{"compound": "low-density amorphous structure of InGaZnO4 at 5.53 grams per cubic centimetre", "system": "Zn atom (bonded to 4 O; 3.58 Å from the defect) (the higher in coupling of 2 such) at interstitial H (charge +1; as a hydroxyl; nearest metals Ga at 2.3 Å, Zn at 2.6 Å, Zn at 2.9 Å, Zn at 3.6 Å and Zn at 3.6 Å)", "method": "HSE06 on r²SCAN geometries", "remark": "such values missed their lab check; a learned potential made the glass; includes a lasting rearrangement of the glass; the sign means little, as η is near 1", "⁶⁷Zn NMR quadrupolar coupling parameter C_Q [MHz]": -28.6}